Calculated properties

* AlSi2As (space group P3m1): DFT (r2SCAN) B0 85 GPa
* trigonal Ba5Ta4O15 (space group P-3m1): DFT (r2SCAN) B0 128 GPa
* Al6Sb4Te3 (space group R3): r²SCAN+rVV10 B0 42 GPa
* monoclinic Lu7BiMo4O24 (space group P2): r²SCAN+U B0 169 GPa
* CuPt2AuO6 (space group Cmmm): r²SCAN+U B0 178 GPa
* orthorhombic BeGeN2 (space group Pna21): DFT (r2SCAN) B0 208 GPa
* cubic Ti6Ni16Si7 (space group Fm-3m): DFT (r2SCAN) B0 216 GPa
* cubic WFeSn (space group F-43m): DFT (r2SCAN) B0 203 GPa